Calculated properties

Calculations on monoclinic V2BaF7 (P2_1/c) with r²SCAN+U yield a Bader partial charge averaged over Ba sites of 1.77 e, a Bader partial charge averaged over V sites of 1.88 e and a Bader partial charge averaged over F sites of -0.79 e.